Simulation summary

Calculations on orthorhombic cobalt monophosphide with optB86b-vdW yield a magnetic moment per atom of 0.00 μ_B/atom.

As measured, BAs (F-43m) has a refractive index of 3.29 (zincblende, 298 K). With r²SCANh, we obtain for c-boron arsenide (remark: of the electrons alone, at long wavelengths) a refraction index of 2.99 and an optical birefringence of 0.000.